Simulation summary

1. Zr2Ni2GeSb (I-42d, no. 122), (1 1 0) surface, 8.4 Å slab: HISS density of states N(E) averaged over approximately E_F ± 0.2 eV 0.371 states/eV per atom
2. K2TeI4 (I4/mmm, no. 139): vdW-DF2 calculated largest E_g near the Fermi energy 0.980 eV, calculated E_gap (HOMO-LUMO) 0.980 eV